We ran GGA-PBEsol on a neutral selenium vacancy (site 2 of 4) in a sheet of Hf<sub>2</sub>TiSe<sub>4</sub>Te<sub>2</sub> (27-site supercell) (remark: doubtful) and found that its workfunction is 4.83 eV.
We ran AM05 on a Hf<sub>2</sub>Co<sub>3</sub>Al(10-10) slab (P6<sub>3</sub>/mmc, hexagonal) (13.0 Å slab) and found that its workfunction is 3.39 eV.
We ran MS0 on a Pd<sub>2</sub>Ag<sub>2</sub>Al(110) slab (I4/mmm, tetragonal) (4.1 Å slab) and found that its workfunction is 4.54 eV.
We ran HSE on a TiRh<sub>2</sub>Sn(100) slab (I4/mmm, tetragonal) (8.2 Å slab) and found that its workfunction is 4.22 eV.